Calculated properties

Crystal & Space group & System & Method & Remark & Result \\
\hline
gas-phase dissociative ionization e⁻ + PCl2(SMe) → PCl(SMe) + Cl⁺ + 2 e⁻ & - & - & r²SCAN-D4//ωB97X-D3(BJ) & not checked against measurements & 0 K thermochemical limit for the reaction 16.29 eV \\
a-GaZnO (Ga:Zn = 2:1) & - & O atom (neighbours Ga at 1.81 Å (which has 4 O), Ga at 1.84 Å (4 O), Ga at 1.90 Å (5 O)), pristine, quenched model 1 & r²SCAN ΔSCF & not checked against measurements; a learned potential made the glass & XPS chemical shift ΔE$_{b}$ of the O 1s level relative to its mean in the defect-free film 0.33 eV \\
a-Al$_{2}$O$_{3}$ (7.2 OH/nm²) & - & reaction O-H* + Mo(NMe2)4 → O-Mo(NMe2)3* + HNMe2 (Mo(NMe2)4 = tetrakis(dimethylamido)molybdenum) at a full inhibitor layer of bis(dimethylamino)dimethylsilane (bound by SiMe2(NMe2)2 + H* → SiC4H12N* + C2H7N; 1.8 per nm²), 1.11 nm² surface unit cell, gas-phase pressure of 10 Pa & transition-state theory on optB88-vdW//r²SCAN+rVV10 & not checked against measurements; from a constrained structure, not a true saddle; its electronic state is in doubt; one patch of a glass that a learned potential made; the slab has a lower form; with estimated vibrations & log10 of the reverse rate constant in s⁻¹ at 250 °C 10.5 \\
pristine anatase TiO$_{2}$(101) & - & ordered monolayer of the thiol C11H22S (R-SH → RS* + H*, R = undec-10-enyl, H* on a surface anion), grafting density 3.45 molecules/nm², 2 per simulation cell & rev-vdW-DF2 & protons moved, so the layer isn't quite the equation's product & number of gauche defects in the chains 0 per cell; average number of bonds anchoring the adsorbate to the surface 1 per molecule; average adsorbate–substrate bond length d(S–Ti) 2.77 Å \\
F adatom on Ru(0001) precovered with 5.9 I atoms per nm² & - & periodic surface cell of 1.02 square nanometres & rev-vdW-DF2 & - & smallest bond length between F of the adsorbate and Ru of the surface 1.96 Å \\
methylated amorphous SiO2 (a model of SiOCH), with 2.8 Si-CH3 and 1.4 OH per nm² & - & reaction O-H* + Ru(EtCp)2 → O-Ru(EtCp)* + EtCpH (Ru(EtCp)2 = bis(ethylcyclopentadienyl)ruthenium) at a full inhibitor layer of butanoic acid (bound by nPrCOOH + OH* → C4H7O2* + H2O; 0.7 per nm²), 1.45 nm² cell & optB88-vdW//r²SCAN+rVV10 & not checked against measurements; one patch of a glass that a learned potential made; the slab may have a lower form & E$_{TS}$ relative to the separated reactants 1.35 eV; ΔE‡ (from the adsorbed state) 2.27 eV; E$_{TS}$(inhibited) − E$_{TS}$(uninhibited), each at its best site 0.54 eV; reaction energy from the separated reactants to the adsorbed products 0.59 eV; reaction energy from the separated reactants to the separated products 2.16 eV \\
GaSb & F-43m & In on Ga's site at the antiphase boundary on (110), charge 0 & PBEsol on rescaled r²SCAN geometries (VASP) & not checked against measurements & segregation energy at the site closest to the fault plane (negative = bound) 0.052 eV; ΔE$_{seg}$ (most favorable site near the fault, negative = segregation favored) -0.004 eV \\
cleavage of the Si–Ge bond by aqueous OH⁻ in the SiHF$_{2}$-GeH$_{3}$ cluster model of SiGe & - & 3 additional explicit H₂O, etchant at 1 mol L⁻¹, associative reaction path & PBE0-D3(BJ)/SMD//B3LYP-D4 & this method missed its lab check & ΔG$_{RC}$ relative to isolated reactants (T = 25 °C) 36.2 kJ/mol; relative Gibbs energy of intermediate 1 (adduct, 25 °C, separated reactants = 0) -49.8 kJ/mol; G(TS2) − G(separated reactants) for the Si–Ge bond-breaking step at 25 °C -20.5 kJ/mol; ΔG of the second intermediate vs. separated reactants (bond broken, new group bound to the center, 25 °C) -42.3 kJ/mol; G(TS3, H transfer) − G(isolated reactants) at 25 °C -42.6 kJ/mol; relative free energy of the product complex (PC) at 25 °C, with the sum of the isolated reactants set to zero -135.8 kJ/mol \\